First-principles data

Crystal; Case; Theory; Remark; Result
F on O's site in amorphous InGaZnO4 of low density (4.75 g/cm³); at an O site originally bonded to Ga at 1.83 Å, Ga at 1.85 Å, Zn at 1.90 Å; HSE06 (relaxed in HSE06); "a learned potential made the glass; not checked against measurements; one site in one model"; "reaction energy of filling the O vacancy (negative if favourable) (from ½F2, charge 0 when empty and +1 when filled, Fermi level at the conduction band minimum) -4.21 eV; reaction energy of filling the O vacancy (negative if favourable) (from ½F2, charge +2 when empty and +1 when filled, Fermi level at the conduction band minimum) -5.00 eV"
amorphous gallium zinc oxide (5:1 Ga:Zn) with one O replaced by N; in place of an O atom that had two Ga neighbors at 1.80 and 1.83 Å and one Zn neighbor at 2.03 Å; HSE06; "a learned potential made the glass; not checked against measurements, and a related check on crystals missed; one site in one model"; "reaction energy of filling the O vacancy (negative if favourable) (from ½N2, charge 0 when empty and -1 when filled, Fermi level at the conduction band minimum) 0.39 eV; reaction energy of filling the O vacancy (negative if favourable) (from ½N2, charge +2 when empty and -1 when filled, Fermi level at the conduction band minimum) -1.51 eV"
one N atom replacing one O atom in amorphous In-Ga-Zn oxide (In:Ga:Zn atomic ratio 4:1:1); In–O bond distances of 2.07, 2.10 and 2.23 Å at this oxygen site before the defect is introduced; DD-PBE0; "a learned potential made the glass; not checked against measurements, and a related check on crystals missed; one site in one model"; "reaction energy of filling the O vacancy (negative if favourable) (from ½N2, charge 0 when empty and -1 when filled, Fermi level at the conduction band minimum) 1.03 eV; reaction energy of filling the O vacancy (negative if favourable) (from ½N2, charge +2 when empty and -1 when filled, Fermi level at the conduction band minimum) 0.92 eV"
amorphous indium zinc oxide (5:1 In:Zn) with one O replaced by Cl; In–O bond distances of 2.04, 2.11 and 2.15 Å at this oxygen site before the defect is introduced; HSE06; "a learned potential made the glass; not checked against measurements; one site in one model"; "reaction energy of filling the O vacancy (negative if favourable) (from ½Cl2, charge 0 when empty and +1 when filled, Fermi level at the conduction band minimum) -2.29 eV; reaction energy of filling the O vacancy (negative if favourable) (from ½Cl2, charge +2 when empty and +1 when filled, Fermi level at the conduction band minimum) -1.72 eV"